Computed values

ordered Hf0.5Zr0.5O2 (Pc), Al–Y complex (AlHf–YZr), polar orthorhombic phase, Hf and Zr in alternate (001) planes, charge -1, spin 1/2, about C1 symmetry, nucleus: Hf with 7 O at 2.03 to 2.28 Å, 4.63 Å from the atom with the most spin / DD-PBE0 on HSE06 geometries (remark: this charge is never the stable one; the isotropic part lacks core polarization) / isotropic ¹⁷⁷Hf hyperfine coupling a: 3.34 MHz / axial ¹⁷⁷Hf hyperfine coupling b (A∥ = a + 2b): 0.75 MHz
amorphous In-Ga oxide (In:Ga = 2:1), In atom (bonded to 6 O; 3.86 Å from the defect) at an O vacancy holding one H (charge +1; as H on metal; the missing O was bonded to 1 In and 2 Ga; nearest metals Ga at 1.9 Å, Ga at 2.5 Å, In at 2.6 Å, In at 2.9 Å and Ga at 3.6 Å) / r2SCAN (remark: not checked against measurements; a learned potential made the glass; without the cell's charged background, about 0.2 eV higher per unit of positive charge; with the core hole its sign may differ) / initial-state In 1s binding-energy shift (relative to its element's mean in the defect-free film): 0.29 eV / initial-state In 1s binding-energy shift (relative to the same atom without the defect): 0.04 eV
zinc-blende GeSi (F-43m), Mg on Si's site, ordered model, neutral, 2 unpaired electrons, 1e20 defects/cm³ / r2SCAN + T-matrix and Boltzmann transport (remark: this method missed its lab check; leaves out scattering by the defect's spin or reorientation; the change in the bonds probably reaches beyond the atoms calculated; rough, as its electronic state depends on the k-points; the real, disordered material conducts heat much less well; sensitive to a small gap between the defect's levels) / lattice thermal conductivity at 300 K (free paths limited by boundaries to 20 nm): 7.16 W/(m K) / lattice thermal conductivity at 300 K (free paths limited by boundaries to 100 nm): 13.5 W/(m K) / lattice thermal conductivity at 300 K (free paths limited by boundaries to 1000 nm): 23.4 W/(m K)
SiH3SiH2SiH2 adsorbed on Si-terminated Mo3Si(110) precovered with 3.0 CO per nm², 1.35 nm² cell / optB88-vdW//rev-vdW-DF2 (remark: the same calculation in rev-vdW-DF2 missed its lab check on clean surfaces; an adsorbate has partly split) / change in adsorption energy from the clean surface (positive if weaker): 0.07 eV
fully passivated Si(100)-2×1 with one NH2 on each dimer atom along one side of the row and one H on each along the other, band of the scissor of NH2 bonded to Si (4 modes per cell), lateral cell size 1.2 nm² / r2SCAN+rVV10 (remark: not checked against measurements) / infrared intensity (per cell, field normal to the surface): 41 km/mol
a-InGaZnO (In:Ga:Zn = 1:4:1), O atom (bonded to 2 In and 2 Ga; 3.41 Å from the defect) at interstitial H (charge -1; as a hydroxyl; nearest metals Zn at 2.3 Å, Ga at 2.3 Å, In at 2.5 Å, Ga at 2.8 Å and Ga at 3.0 Å) / HSE06 on r2SCAN geometries (remark: such values missed their lab check; a learned potential made the glass; metals trap two of the electrons, and in HSE06 such forms are almost never as stable as charge +1) / quadrupole coupling C_Q of ¹⁷O: 3.92 MHz
rhombohedral BaTiO3 (R3m), vanadium (V, which isn't a vacancy) on Ti's site / DD-RSH-CAM / distance from the V atom to its nearest neighbour, O (charge +1): 1.69 Å / displacement of the V atom from the lattice site (charge +1): 0.05 Å / distance from the V atom to its nearest neighbour, O (charge 0): 1.72 Å / displacement of the V atom from the lattice site (charge 0): 0.03 Å / distance from the V atom to its nearest neighbour, O (charge -1): 2.00 Å / displacement of the V atom from the lattice site (charge -1): 0.10 Å
a-InGaZnO (In:Ga:Zn = 2:1:3), O atom (bonded to 4 Zn at 1.92 to 2.05 Å), sample 6, generated by quenching, no defect introduced / r2SCAN with semicore states (remark: such values missed their lab check; a learned potential made the glass) / quadrupole coupling C_Q of ¹⁷O: 2.55 MHz
V2AlC (vanadium aluminum carbide) (P6_3/mmc), Na diffusion via vacancies, substitutional on the Al site, paired with V_Al / r2SCAN / magnetic moment of Na (at the transition state): 0 μB / relaxation volume (at the transition state): 8.1 Å³ / shortest Na-V distance (at the transition state): 2.71 Å / shortest Na-Al distance (at the transition state): 2.83 Å
C (Fd-3m), Na on C's site, charge 0, spin 3/2, about Td symmetry, nucleus: C with 4 C at 1.52 to 1.54 Å, 3.67 Å from the atom with the most spin, mean of 12 alike / r2SCAN on HSE06 geometries / net spin on the atom (in its Voronoi cell): 0.010 electrons
Ag-doped antipolar orthorhombic Pbca Hf0.5Zr0.5O2 with 6.25% Ag on the cation sites and 4.69% charge-compensating O vacancies on the O sites, no applied stress, one SQS realization with cell contents Hf15Zr15Ag2O61 / LDA (remark: not checked against measurements) / theoretical band gap (counting any defect levels): 2.42 eV
bare Al(111), surface Al atom (bonded to 7 Al, and to C of the adsorbate; 0.4 Å above the adsorbate-free surface's top heavy atom) beside intact adsorbed CoCp(CO)2, coverage 0.91 per nm² / PBEsol ΔSCF on r2SCAN+rVV10 geometries (remark: its lab check passed, but had no case like this; partly dissociated, with a bond stretched by over 18%) / core-level Al 2p3/2 binding energy (from the Fermi level, calibrated to one measured line): 72.72 eV / core-level Al 2p3/2 binding-energy shift (relative to the substrate's own line): 0.07 eV